{"formula": "adsorbed SiOH on silicon-terminated MoSi2(10-11) (hexagonal polymorph)", "xc": "RPBE//rev-vdW-DF2", "remark": "the same calculation in rev-vdW-DF2 missed its lab check", "formation energy referenced to gas-phase H2O, SiH4 and H2 [eV]": -1.13}
{"formula": "Ru(C2H5)Cp adsorbed on Ru(10-11)", "xc": "r2SCAN+rVV10//rev-vdW-DF2", "remark": "the same calculation in rev-vdW-DF2 missed its lab check", "formation energy relative to Ru(s), CH4(g) and H2(g) [eV]": 5.73}
{"formula": "oxygen vacancy (V_O) close to the interface between amorphous SiO2 and amorphous InGaZnO4", "case": "site with 1 Ga, 1 In and 2 Zn neighbors in amorphous InGaZnO4, 3.3 Å away from interface 1, electron chemical potential at the a-InGaZnO4 VBM, with respect to O2 molecules", "xc": "r²SCAN", "remark": "one site in one model; includes a wider rearrangement of the stack; not checked against measurements", "formation energy (q = +1) [eV]": 2.45, "formation energy (q = 0) [eV]": 3.60}
{"formula": "single N-for-O substitution in an amorphous oxide with cation composition In:Ga:Zn = 3:1:2", "case": "n-type limit (EF at the CBM), ½N2 and ½O2 reservoirs, O site with pre-defect bonds to In of 2.10, 2.18, 2.21 and 2.27 Å", "xc": "HSE06", "remark": "a learned potential made the glass; not checked against measurements, and a related check on crystals missed; a single hole may be bound too weakly; one site in one model", "defect formation energy, q = 0 [eV]": 4.86}
{"formula": "N_O in a-InGaZnO4", "case": "at an O site originally bonded to Ga at 1.88 Å, Zn at 2.06 Å, Ga at 2.15 Å, In at 2.18 Å, Fermi level at the conduction band minimum, against ½N2 and ½O2", "xc": "HSE06", "remark": "a learned potential made the glass; not checked against measurements, and a related check on crystals missed; one site in one model; may include the glass's own relaxation; includes a lasting rearrangement of the glass", "defect formation energy, q = +1 [eV]": 5.58}
{"formula": "NCHO(ads) on Cu(111)", "xc": "rev-vdW-DF2", "remark": "this method missed its lab check", "reaction energy of formation from gaseous NH3, CH4, H2O and H2 [eV]": 2.44}
{"formula": "O vacancy near an interface of the HfO2/SiO2/Si(001) stack", "case": "0.5 Å into the amorphous SiO2 from interface 2, the first interface of SiO2 with HfO2, at a site bonded to 2 Hf + 1 Si, Fermi level at the VBM of Si, against O2 molecules", "xc": "HSE06", "remark": "one site in one model; a nearby site is lower; a lower state of another sort isn't counted; not checked against measurements", "formation energy (q = +1) [eV]": 5.37}
{"formula": "SiH2I* on Si-terminated CoSi2(111) precovered with 16.1 Si*/nm²", "case": "surface cell area 1.12 nm²", "xc": "RPBE//rev-vdW-DF2", "remark": "the same calculation in rev-vdW-DF2 missed its lab check on clean surfaces", "formation energy referenced to gas-phase SiH4, HI and H2 [eV]": -0.90, "weakening of adsorption relative to the clean surface (positive if weaker) [eV]": 0.18}
{"formula": "Si2* on Si-terminated NbSi2(10-12)", "xc": "optB88-vdW//rev-vdW-DF2", "remark": "the same calculation in rev-vdW-DF2 missed its lab check", "formation energy (reference species: SiH4(g), H2(g)) [eV]": -0.82}
{"formula": "RuI2* on Al-terminated RuAl(100)", "xc": "r2SCAN+rVV10//rev-vdW-DF2", "remark": "the same calculation in rev-vdW-DF2 missed its lab check", "formation energy relative to Ru(s), HI(g) and H2(g) [eV]": -2.55}
{"formula": "interstitial F in amorphous In-Ga-Zn oxide (In:Ga:Zn = 1:3:2)", "case": "at a site where it rests at charge -1 as a fluoride ion, with F bonded to Ga at 1.87 Å, Zn at 2.27 Å, Fermi level at the conduction band minimum, against ½F2", "xc": "HISS", "remark": "a learned potential made the glass; not checked against measurements; one site in one model", "defect formation energy, q = -1 [eV]": -3.88}
{"formula": "AlFI on the Al/Ni-terminated (110) surface of NiAl", "xc": "RPBE//rev-vdW-DF2", "remark": "the same calculation in rev-vdW-DF2 missed its lab check", "formation energy ΔEf with respect to solid aluminum and gaseous HF, HI and H2 [eV]": -3.04}
{"formula": "adsorbed SiFI2 on Si–Ti-terminated C54-TiSi2(131) (lattice constants ordered a < b < c)", "xc": "RPBE//rev-vdW-DF2", "remark": "the same calculation in rev-vdW-DF2 missed its lab check", "reaction energy of formation from gaseous HF, SiH4, HI and H2 [eV]": -3.70}
{"formula": "Cl on O's site in amorphous Ga-Zn oxide (Ga:Zn = 1:2)", "case": "at an O site originally bonded to Zn at 1.90 Å, Zn at 1.92 Å, Zn at 1.95 Å, Zn at 2.04 Å, Fermi level at the conduction band minimum, against ½Cl2 and ½O2", "xc": "DD-PBE0", "remark": "a learned potential made the glass; not checked against measurements; one site in one model", "defect formation energy, q = -1 [eV]": 2.15}
{"formula": "B atom adsorbed on PtSi(011), Si-terminated, in the setting with b < a < c", "xc": "RPBE//rev-vdW-DF2", "remark": "the same calculation in rev-vdW-DF2 missed its lab check", "formation energy (reference species: BH3(g), H2(g)) [eV]": 0.48}
{"formula": "NH adsorbed on Ni-terminated δ-Ni2Si(100) (axes b < a < c)", "xc": "r2SCAN+rVV10//rev-vdW-DF2", "remark": "the same calculation in rev-vdW-DF2 missed its lab check", "formation energy (reference species: NH3(g), H2(g)) [eV]": 0.07}
{"formula": "Al(N(CH3)2)2Cp adsorbed on the Al/Ir-terminated IrAl(110) surface", "xc": "RPBE//rev-vdW-DF2", "remark": "the same calculation in rev-vdW-DF2 missed its lab check", "formation energy E_f with respect to Al(N(CH3)2)2Cp(g) [eV]": -1.28, "formation energy ΔEf with respect to solid aluminum and gaseous CH4, NH3 and H2 [eV]": 9.68}
{"formula": "amorphous indium zinc oxide (1:1 In:Zn) with one O replaced by Cl", "case": "Fermi level at the conduction band edge, reference states ½Cl2 and ½O2, oxygen site with original nearest neighbors Zn (1.97 Å) and In (2.17, 2.17, 2.22 Å)", "xc": "r²SCAN", "remark": "a learned potential made the glass; not checked against measurements; one site in one model", "defect formation energy, q = +1 [eV]": 1.09}
{"formula": "CH3C adsorbed on Si-terminated NiSi2(111)", "xc": "rev-vdW-DF2", "remark": "this method missed its lab check", "formation energy (reference species: CH4(g), H2(g)) [eV]": 2.52}
{"formula": "Al(Me-amd) adsorbed on Ni(111)", "case": "Me-amd: N,N'-dimethylacetamidinate", "xc": "RPBE//rev-vdW-DF2", "remark": "the same calculation in rev-vdW-DF2 missed its lab check", "formation energy ΔEf with respect to solid aluminum and gaseous CH4, NH3 and H2 [eV]": 3.37}
{"formula": "Rh(PF3) adsorbed on the Rh(111) surface precovered with 3.0 × 10^14 PF3/cm²", "case": "surface cell area 1.01 nm²", "xc": "rev-vdW-DF2", "remark": "this method missed its lab check on clean surfaces", "formation energy ΔEf with respect to solid rhodium and gaseous HF, PH3 and H2 [eV]": -1.66}
{"formula": "N* on Mo(321) with 9.0 pre-adsorbed C* per nm²", "case": "surface cell area 1.11 nm²", "xc": "RPBE//rev-vdW-DF2", "remark": "the same calculation in rev-vdW-DF2 missed its lab check on clean surfaces; the surface itself rearranges; the search may have missed a lower arrangement of the layer; may include a further rebuilding of the surface", "formation energy (reference species: NH3(g), H2(g)) [eV]": -0.11, "weakening of adsorption relative to the clean surface (positive if weaker) [eV]": 0.39}
{"formula": "single N-for-O substitution in an amorphous oxide with cation composition In:Ga:Zn = 3:1:1", "case": "at an O site with original bond lengths of 1.91 and 1.94 Å (Zn–O) and 2.10 Å (In–O), EF at the CBM, relative to ½N2 and ½O2", "xc": "HSE06", "remark": "a learned potential made the glass; not checked against measurements, and a related check on crystals missed; one site in one model; may include the glass's own relaxation; includes a lasting rearrangement of the glass", "defect formation energy, q = +1 [eV]": 5.40}
{"formula": "an O vacancy near the interface of Al2O3 on As-terminated In0.5Ga0.5As(001)", "case": "5.2 Å into the amorphous Al2O3 from interface 1, the upper As-terminated (001) face of In0.5Ga0.5As against Al2O3, at a site bonded to 3 Al, Fermi level at the VBM of In0.5Ga0.5As, against O2 molecules", "xc": "HISS", "remark": "one site in one model; not checked against measurements", "formation energy (q = +1) [eV]": 6.28, "formation energy (q = 0) [eV]": 6.91}